Simulation summary

CoFeNiPd in P2/m by r2SCAN meta-GGA -> average volume per atom 12.3 Å³ per atom
RuSi$_{3}$Sr in I4mm by r2SCAN meta-GGA -> a-axis length 4.226 Å, length of lattice vector c 10.16 Å